Calculated properties

When Pb₄SbBr₅ [C2/m] is calculated with DD-RSH-CAM+SOC, the calculated bandgap is 0.94 eV. We ran r2SCAN meta-GGA on CoIrAl [F4̄3m] (spins parallel) and found that its volume per atom is 16.0 Å³/atom.